formula	space group	functional	volume per atom [A^3/atom]
Y3Cu4Al2	Amm2	DFT-r2SCAN	18.6